First-principles data

When trigonal ditin trisulfide in P-3m1 is calculated with rVV10, the calculated energy band gap is 0.00 eV. In experiments on Sn2S3 (Pnma), the band gap is 1.09 eV. When Lu3AlC2F4 in Cm (on the lattice of Lu3ScC2F4) is calculated with LC-ωPBE, the calculated energy band gap is 6.98 eV. When rhombohedral KLi2Sb in R-3m is calculated with DFT-PBEsol, the hole effective mass m_h* harmonically averaged over directions is 0.292 m_0, the Voigt–Reuss–Hill shear modulus is 14.49 GPa, the Hill Young's modulus E_H is 34.15 GPa, the elastic stiffness c11 is 67.22 GPa and the elastic stiffness c12 is 10.01 GPa. When AgCuSb in F-43m is calculated with DFT-r2SCAN, the mean density of states in a window of roughly ±0.2 eV centred on E_F is 0.350 states/eV per atom and the ⟨v_F⟩ is 9.581 10⁵ m/s. When monoclinic Ca6S5Se in C2/m is calculated with DFT-PBEsol (remark: without LO-TO splitting), the highest optical phonon frequency at Γ is 274 cm⁻¹. When trigonal Dy2CN2O2 in P-3m1 is calculated with PBEsol+SOC, the magnetization M is 1.40 μB/atom. We ran DFT-r2SCAN on orthorhombic ZnIn2 in Cmmm (constrained to the MgIn2 lattice) and found that its average nearest-neighbor distance ⟨d_NN⟩ is 3.011 angstrom and its ⟨d_NN⟩ (Zn site, 12-fold coordination) is 3.201 angstrom. When TiIrMgAl in F-43m is calculated with DFT-HSE06, the calculated minimum direct band gap is 1.845 eV. We ran DFT-PBEsol on Hf4ZnSnO2 in P-6m2 and found that its formation energy per atom is -1.24 eV/atom. When rhombohedral Ga2Al2P3Sb in R3m is calculated with DFT-r2SCAN, the ρ is 3.773 g/cm3, the average nearest-neighbor distance ⟨d_NN⟩ is 2.398 angstrom, the cell length a is 3.983 angstrom, the c-axis length is 39.22 angstrom and the ⟨d_NN⟩ (Sb site, 4-fold coordination) is 2.571 angstrom. When Ta2NbN3 in Amm2 is calculated with SevenNet-l3i5 (machine-learned potential), the average volume per atom is 11.0 Å³/atom. When monoclinic Pb2Ti3O8 in C2/m (+1.5% biaxial strain in (010), no Poisson relaxation) is calculated with DFT-PBEsol, the low-frequency dielectric constant is 100.0.